[LAK on r2SCAN geometries] amorphous indium gallium zinc oxide with an atomic ratio of In:Ga:Zn = 1:4:1, Ga atom (bonded to 5 O; 3.13 Å from the defect) at an O vacancy (charge 0; the missing O was bonded to 3 Ga; nearest metals Ga at 1.5 Å, Ga at 1.7 Å, Ga at 2.3 Å, Ga at 3.1 Å and Zn at 3.1 Å) (remark: such values missed their lab check; a learned potential made the glass): C_Q(⁷¹Ga) = 18.2 MHz
[r²SCAN] bixbyite In2O3, (N_O–F_O) defect complex, defect charge 0, C1 point symmetry: interatomic distance d_N–In from the defect N, averaged over 4 adjacent In atoms = 2.137 Å, interatomic distance d_F–In from the defect F, averaged over 3 adjacent In atoms = 2.264 Å, total magnetic moment (spin contribution) = 0 Bohr magnetons